Task: estimate the rev-vdW-DF2 with HSE06 band edges result for interstitial Mo in zinc-blende ZnS (space group F-43m) (with the pure elements as reservoirs) (remark: a lower state may be missing; not checked against measurements).
Answer: defect formation energy with EF halfway between the VBM and CBM 4.54 eV and favored charge state for the Fermi level at the gap center 1 e